{"formula": "CaPo (calcium polonide)", "sg": "P6_3/mmc", "case": "(11-28)-oriented surface", "xc": "r²SCAN+rVV10", "surface energy σ [J m⁻²]": 0.60}